Simulation summary

Calculations on CaGa2P2 (space group P6_3/mmc, hexagonal) with HSE06 yield a calculated least direct gap of 1.55 eV, a density of 3.80 g/cm³ and an energy above competing phases of -32 meV/atom. Experimentally, CaGa2P2 (P63/mmc) has a density of 3.853 g/cm³ (hexagonal, single crystal, 200 K, X-ray density).

Calculations on a (210) slab of HgMg2 (space group Pnma, orthorhombic) with BEEF-vdW, on RPBE's structures (remark: relaxed again to a volume 8% larger than its try's) yield an adsorption energy of H by BEEF-vdW of -0.10 eV, an adsorption energy of CO by BEEF-vdW of -0.34 eV and an adsorption energy of H less that of CO by BEEF-vdW of 0.24 eV.

With r2SCAN, we obtain for the (0001) surface of AgHf4N3 (space group R-3m) a surface energy of 1.55 J/m2.

Calculations on Co7CrNb8O48Sr16 (space group C2/m, monoclinic) with r2SCAN+U yield an energy of formation of -2.84 eV/atom.

With BEEF-vdW, on RPBE's structures, we obtain for a (001) slab of Ag4In3Li2 (space group C2/m, monoclinic) (slab: large) (remark: relaxed again to a volume 8% larger than its try's) an adsorption energy of Cl by BEEF-vdW of -0.98 eV.

With r2SCAN, we obtain for Ta24W7Co (space group Fmmm) a bulk modulus of 221 GPa.

With r2SCAN, we obtain for Al2Ru3Si4 (space group Cmcm, orthorhombic) a calculated band gap of 0.00 eV.

Calculations on arsenic substituting for selenium in δ-gallium selenide with the study of a defect (r2SCAN+rVV10, against HSE06's band edges) yield a defect's formation energy in mid-gap, under the growth that favours it of 0.45 eV.

Calculations on N32NiTa15Zn8 (space group C2, monoclinic) with r2SCANh yield a net moment of 0.00 μB/atom.

With r2SCAN+rVV10, we obtain for a (10-2) slab of Bi2Sr (space group P2_1/m, monoclinic) a surface energy of 0.52 J/m2.

With r2SCAN, we obtain for Ir4SiZn3 (space group I4/mmm, tetragonal) a mean energy of a set of vacancies of 1.16 eV.

With r2SCAN+D4, we obtain for Ag2IF·H2O (space group P2_1, monoclinic) a density of 5.68 g/cm³ and an energy above competing phases of -13 meV/atom.

With r2SCAN, we obtain for a dilute Al solute in Mo3B2 (space group P4/mbm) a heat of solution of Al on B's site of 1.18 eV, a heat of solution of Al on B's site at saturation of 2.20 eV and a change of volume by one atom of Al on B's site of 9.4 Å³.

Calculations on AuLa4LiO8 (space group Cmmm, orthorhombic) with G0W0@r2SCAN (with r2SCAN's spin-orbit coupling added) yield a calculated least direct gap by G0W0 with spin-orbit coupling of 3.79 eV and a calculated excess of the least direct gap over the band gap by G0W0 with spin-orbit coupling of 0.00 eV.

With r2SCAN, we obtain for Al3Sc4Zn (space group R-3m, rhombohedral) a shear modulus of 48 GPa and a Young's modulus of 121 GPa.

With r2SCAN, we obtain for a (20-21) slab of TlY3 (space group P6_3/mmc, hexagonal) a work function of 3.28 eV.

Calculations on HfTi3N2 (space group Amm2) (species: Fe) with r2SCAN yield an energy given off on taking up solid Fe of 0.33 eV per Fe atom and a mass that the first step takes up as Fe of 16.0 %.

With r2SCAN, we obtain for ErFe9Zr2 (space group R-3m, rhombohedral) a shear modulus of 79 GPa and a Young's modulus of 199 GPa.

Calculations on inverse perovskite GeOSr3 (space group Pnma, orthorhombic) with HSE06 yield a calculated least direct gap of 0.73 eV and a calculated band gap with spin-orbit coupling of 0.69 eV.

With r2SCAN, we obtain for hexagonal gallium(III) sulfide (space group P6_1, hexagonal) an energy of formation of -0.81 eV/atom. In the lab, Ga2S3 (Cc) shows a formation enthalpy of -122.8 kcal/mol (298 K).

Calculations on Fe13Ag3 (space group P4/mmm) with r2SCAN yield a shear modulus of 46 GPa and a Young's modulus of 126 GPa.

With r2SCAN+rVV10, we obtain for C5H4O3N2S2 (space group P-1, triclinic) (remark: no self-trapped carrier was found) a hole self-trapping energy of 0.00 eV.

Calculations on a (11-20) slab of CaTe5Zn4 (space group P3m1, trigonal) with r2SCAN+rVV10 yield an ionization energy of 5.30 eV.

With r2SCAN, we obtain for a (001) slab of Al5Mn3 (space group I4/mmm, tetragonal) a surface energy of 1.58 J/m2.